Computed values

Within DFT-LDA, monoclinic RuFeTe4 (P2/m) (under uniaxial strain of +2% in the [010] direction, other dimensions fixed) is found to have a mean distance to the nearest neighbour of 2.538 Å, a shortest distance from Fe to its first shell of neighbours of 2.505 Å and a longest distance from Fe to its first shell of neighbours of 2.558 Å.